## Mo3Fe3Al2C2 (space group P-4m2)
LAK results
calculated electronic band gap: 0.00 eV

## Mo-Al compound MoAl (space group No. 65), +4.5% uniaxial strain along [100]
rSCAN results
calculated electronic band gap: 0.00 eV

## Mg3Zn5O8 (space group P3m1)
mBJ results
calculated electronic band gap: 3.09 eV

## ordered Al₀.₆In₀.₄N (space group No. 166)
HSEsol results
calculated electronic band gap: 3.27 eV